DFT results

Within r2SCAN meta-GGA, Mo on the vanadium site (Mo<sub>V</sub>) in L12 VCo<sub>3</sub> (1 in 8) is found to have an average DOS within approximately ±0.4 eV of the Fermi level of 0.791 states/eV per atom.

Ag on the Rh site (AgRh) in ScRh<sub>2</sub>Ni (P4/mmm) (1 in 16) was studied in GGA-PBEsol, where its average DOS within approximately ±0.4 eV of the Fermi level equals 1.066 states/eV per atom.

Within HSE03, Na substituting for In in Ni3In (P63/mmc) (1 in 6) is found to have an average DOS within approximately ±0.4 eV of the Fermi level of 0.414 states/eV per atom and a largest single-site spin moment (m<sub>max</sub>) of 0.711 μB.

A neutral Ga vacancy defect (VGa) in La<sub>2</sub>Ga<sub>2</sub>Sn (P4/mbm) (30-atom cell) was studied in r2SCAN meta-GGA, where its average DOS within approximately ±0.4 eV of the Fermi level equals 0.582 states/eV per atom.

Within r2SCAN+D3(BJ)-ATM, a neutral Al vacancy defect (VAl) in Cu<sub>5</sub>AlP (P4/mmm) (28-atom cell) is found to have an average DOS within approximately ±0.4 eV of the Fermi level of 0.301 states/eV per atom.

A neutral Al vacancy defect (VAl) (8-fold site) in PtCu<sub>2</sub>Al<sub>2</sub> (P3m1) (30-atom cell) was studied in r2SCAN+SOC, where its average DOS within approximately ±0.4 eV of the Fermi level equals 0.334 states/eV per atom.

Within GGA-PBEsol, ZrTiSn (P4/nmm) is found to have an average DOS within approximately ±0.4 eV of the Fermi level of 0.927 states/eV per atom.

A neutral Ta vacancy (site 1 of 2) in HfTa2TiO8 (Cm) (36-atom cell) was studied in optB88-vdW, where its average DOS within approximately ±0.4 eV of the Fermi level equals 0.155 states/eV per atom.